{"formula": "In-Ga-O in the amorphous phase (In:Ga at. ratio 3:1)", "case": "In atom (bonded to 5 O; to 6 O without the defect; 3.80 Å from the defect) at an O vacancy holding two H (charge +2; as one H on metal and a hydroxyl; the missing O was bonded to 1 In and 2 Ga; nearest metals In at 1.8 Å, Ga at 1.8 Å, Ga at 2.7 Å, Ga at 2.9 Å and Ga at 3.5 Å)", "xc": "HSE06 on r²SCAN geometries", "remark": "such values missed their lab check, which had only other elements; a learned potential made the glass", "indium-115 quadrupolar coupling C_Q [MHz]": 363}
{"formula": "amorphous mixed oxide of indium, gallium and zinc in the atomic proportions 1:1:2", "case": "In atom (bonded to 6 O; 3.74 Å from the defect) at an O vacancy holding two H (charge 0; as two H on metals; the missing O was bonded to 1 In and 3 Zn; nearest metals Zn at 1.8 Å, In at 2.1 Å, Zn at 2.1 Å, Zn at 2.6 Å and Zn at 3.5 Å)", "xc": "LAK on r²SCAN geometries", "remark": "such values missed their lab check, which had only other elements; a learned potential made the glass", "indium-115 quadrupolar coupling C_Q [MHz]": -334}
{"formula": "InGaZnO4 (amorphous, quench rate = 3 K/ps)", "case": "In atom (bonded to 5 O at 2.11 to 2.18 Å), melt-quench model no. 3, without defects", "xc": "r²SCAN", "remark": "such values missed their lab check, which had only other elements; a learned potential made the glass", "indium-115 quadrupolar coupling C_Q [MHz]": -125, "quadrupolar asymmetry parameter η_Q": 0.87}
{"formula": "amorphous In-Ga-Zn oxide (In:Ga:Zn = 5:1:6)", "case": "In atom (bonded to 5 O; to 6 O without the defect; 2.34 Å from the defect) at an O vacancy (charge +2; the missing O was bonded to 3 In; nearest metals In at 2.3 Å, In at 2.5 Å, In at 3.0 Å, In at 3.2 Å and In at 3.3 Å)", "xc": "LAK on r²SCAN geometries", "remark": "such values missed their lab check, which had only other elements; a learned potential made the glass; includes a lasting rearrangement of the glass; the sign means little, as η is near 1", "indium-115 quadrupolar coupling C_Q [MHz]": -264}